Calculated properties

SrPd2Zn2 (I4/mmm), (114) surface by r²SCAN -> γ_surf 0.91 J/m^2
Nb7Ru6B8 (P6/m), (21-30) surface by r²SCAN -> γ_surf 3.25 J/m^2